{"formula": "monoclinic ZrO2", "sg": "P21/c", "case": "interstitial O, charge +1, spin 1/2, about C1 symmetry, nucleus: Zr with 8 O at 2.05 to 2.79 Å, 2.79 Å from the atom with the most spin", "xc": "r2SCAN on HSE06 geometries", "remark": "this charge is never the stable one; the isotropic part is numerically unsure by about 3 MHz; the isotropic part lacks core polarization; in a test radical the isotropic part was over 25% off the all-electron value", "isotropic ⁹¹Zr hyperfine coupling a [MHz]": -4.61}